Calculated properties

NaHTa2O6 (R3) | DFT (PBE) (remark: doubtful) | electron effective mass: 1.96 m_e
MoWSe2Te2 (P-6m2), +2.4% isotropic strain within the (0001) plane | r2SCAN+rVV10 | calculated band gap: 0.21 eV
tantalum tungsten titanium carbide Ta4WTiC6 (C2/m), -1.2% isotropic strain within the (100) plane | PET-MAD-S 1.6 (machine-learned potential) | volume: 10.7 Å³/atom
Li3Ag3Sn2 intermetallic (Pmm2), +2% isotropic strain within the (001) plane | PET-OMAD-S (machine-learned potential) | energy relative to the unstrained cell: 5.064 meV/atom | mean in-plane stress, positive in tension: 2.080 GPa
calcium zirconium oxide CaZrO3 (P4mm) | AM05 | electron effective mass: 0.66 m_e
tin cadmium oxide SnCdO2 (P4mm) | HSE06@PBE | calculated band gap: 1.13 eV
scandium gallium nitride ScGaN2 (P4/mmm), +4.5% biaxial strain parallel to (001), zero out-of-plane strain | DFT (PBEsol) | energy relative to the unstrained cell: 53.95 meV/atom | mean in-plane stress, positive in tension: 16.56 GPa
indium beryllium arsenide InBeAs (P63/mmc) | r2SCAN meta-GGA | formation energy: -0.03 eV/atom
NiCu3 intermetallic (Cmmm) | PET-OMat-S (machine-learned potential) | volume: 11.5 Å³/atom
protactinium nitride PaN (P63mc) | MACE-MPA-0 (machine-learned potential) | elastic Debye temperature: 218.4 K
WVN2 (P63/mmc), +2.4% uniaxial strain along [11-20] | DFT (PBE) | volume: 9.6 Å³/atom
MoNbCN (P3m1), +2.4% isotropic strain within the (0001) plane | r2SCAN meta-GGA | calculated band gap: 0.00 eV
AgCuHg intermetallic (Imma) | MACE-MPA-0 (machine-learned potential) | shear modulus (Hill average): 18.13 GPa | Young's modulus (Hill average): 49.97 GPa
rubidium platinum sulfide Rb2PtS2 (Immm), under uniaxial strain of -1.2% in the [100] direction | CHGNet 0.3.0 (machine-learned potential) | energy relative to the unstrained cell: 0.779 meV/atom | uniaxial stress, positive in tension: -0.755 GPa
L12-ordered PtFe3, -1.2% isotropic strain within the (001) plane | r2SCAN meta-GGA | magnetic moment: 2.28 μB/atom [lab value: unstrained PtFe3 (Cu3Au (L1_2) type, ordered, Pm-3m): saturation moment per atom = 2.2 μB (extrapolated to 0 K, magnetization)]
barium zirconium titanium oxide Ba3ZrTi2O9 (Amm2) | DFT (PBE) | formation energy: -3.15 eV/atom
ZnPbSn2O6 (Cm) | DFT (PBE) (remark: doubtful) | hole mass (harmonic mean over directions): 1.886 m_e
zirconium tungsten hafnium carbide ZrWHfC3 (P3m1) | PET-OMAD-S (machine-learned potential) | elastic constant C44: 205.8 GPa
scandium aluminum indium nitride Sc2AlIn3N6 (P1) | DFT (PBE) | longest distance from In to its first shell of neighbours: 2.221 Å
LiPd (P-6m2) | DFT (PBE) | formation energy: -0.43 eV/atom
Sn2Ge2S3Se3 (C2/m) | rev-vdW-DF2 | volume: 23.1 Å³/atom
SiSn (Pm-3m) | DFT (PBE) | formation energy: 0.47 eV/atom
Co3LaB (Pm-3m) | MACE-MPA-0 (machine-learned potential) | lowest optical phonon at the zone centre (negative if imaginary): 92.37 cm⁻¹
CrCsP2Se7 (C2), under uniaxial strain of +1% in the [100] direction | DFT (PBEsol) | calculated band gap: 0.73 eV
InGaTe2 (I222) | r2SCAN meta-GGA | density: 5.890 g/cm³ | mean distance to the nearest neighbour: 2.886 Å | lattice constant a: 6.990 Å | lattice constant b: 8.369 Å | lattice constant c: 8.477 Å | mean distance from the Te site to its 2 nearest neighbours: 2.741 Å
Y2Tl5In (I4/mmm) | DFT (PBE) (remark: doubtful) | density of states within about 0.2 eV of the Fermi level: 0.490 states/eV per atom
magnesium zinc oxide MgZn4O5 (I-4), -2% isotropic strain within the (001) plane | rigid-ion Morse (force field) | volume: 11.6 Å³/atom
CuLi2TeS3I (Cm), -1% isotropic strain within the (010) plane | GLLB-SC | calculated smallest direct gap: 2.180 eV
Co2NiAl6 intermetallic (P-3m1) | DFT (PBE) | formation energy: -0.35 eV/atom
indium antimonide In3Sb (Pmm2), -3.6% biaxial strain parallel to (100), zero out-of-plane strain | DFT (PBEsol) (remark: doubtful) | density of states within about 0.2 eV of the Fermi level: 0.495 states/eV per atom | mean Fermi velocity: 8.312 10⁵ m/s | energy relative to the unstrained cell: 24.66 meV/atom
hafnium tungsten oxide HfWO5 (Cc), constrained to the TiWO5 lattice | DFT (PBE) | mean distance to the nearest neighbour: 1.857 Å | mean distance from the Hf site to its 6 nearest neighbours: 2.083 Å
Fe2Pd intermetallic (P-3m1) | LDA (VWN) | density of states within about 0.2 eV of the Fermi level: 1.160 states/eV per atom | mean Fermi velocity: 2.577 10⁵ m/s | spin polarisation near the Fermi level: -71.70 % | largest spin moment on one atom: 2.664 μB